[r²SCAN+U+rVV10] MnFe₆In₄AlO₁₈ (space group P1): volume = 10.8 Å³ per atom
[r2SCAN meta-GGA] Ba₂SiP₄ (space group I-42d): volume = 26.1 Å³ per atom
[r²SCAN+U] Sr₂YGaO₅ (space group P2₁/c): volume = 15.0 Å³ per atom
[r2SCAN meta-GGA] Co₄Mn₄Al₃SiP₄N₁₆ (space group P-4): volume = 10.3 Å³ per atom